DFT results

Be2Si2P3As (space group No. 42) (ordered P1 structure with 67% unlike-atom pairs) was studied in HSE06, where its energy relative to the C2 ordering equals 7.151 meV atom⁻¹.
NbNiSi3 (space group No. 65) (+0.8% [001] uniaxial strain) was studied in HISS, where its mean atomic volume equals 13.9 Å^3/atom.
Sc5Ag4Sn (space group P4/mmm) was studied in LDA (remark: doubtful: the average over energy may be far from the value at the Fermi level itself, and can even change the other way), where its average DOS within approximately ±0.2 eV of the Fermi level equals 0.917 states/eV per atom.
Within r²SCAN, AlB4N5 (space group No. 44) (remark: doubtful) is found to have a hole effective mass mh* harmonically averaged over directions of 0.746 m₀.
Within MACE-MPA-0 (machine-learned potential), Nb3HfO8 (space group No. 47) is found to have a bulk modulus B of 218 GPa.
Within r²SCAN, SnSi3O8 (space group Immm) (-2.25% uniaxial strain along [100]) is found to have a hole effective mass mh* harmonically averaged over directions of 1.388 m₀, a strain energy of 8.198 meV atom⁻¹ and a uniaxial tensile stress (negative in compression) of -13.11 GPa.
NiTa2Cl12 (space group No. 2) (-2.4% [100] uniaxial strain) was studied in r²SCAN+rVV10, where its unit-cell edge length a equals 5.871 angstrom, its b equals 6.483 angstrom, its c-axis length equals 10.66 angstrom, its theoretical density equals 4.064 g/cm^3, its average distance from each atom to its closest neighbor equals 2.332 angstrom and its minimum first-shell distance around Ta equals 2.260 angstrom.
Within HISS, TaIrCo4 (space group No. 216) (+1.5% isotropic strain within the (001) plane) is found to have a computed band gap Eg of 0.00 eV.
Within r²SCAN, Pt4NiCu5 (space group No. 123) (-1% isotropic strain within the (001) plane) is found to have a computed band gap Eg of 0.00 eV.
Within LAK, Ce2AsCl2I (space group No. 99) (+3% axial strain along [001] at fixed cross-section) is found to have an average DOS within approximately ±0.2 eV of the Fermi level of 2.114 states/eV per atom, a spin polarization near EF of 99.04 % and a largest atomic spin magnetic moment of 1.111 μ_B.
Within PBE0-1/3, Na3Mn2BiO6 (space group No. 12) is found to have a computed band gap Eg of 3.71 eV.
monoclinic Ba2BiTaO6 (-3% isotropic strain within the (010) plane) was studied in GLLB-SC, where its electron effective mass equals 0.62 m₀.